First-principles data

According to DFT (r2SCAN), Si at the symmetric [1-100] tilt grain boundary with (11-22) boundary plane in hcp Ru (most stable interstitial site, one solute atom per 0.95 nm²) (remark: this method missed its lab check) has an energy of the segregated solute minus that of the solute on a substitutional site in bulk Ru of 1.36 eV.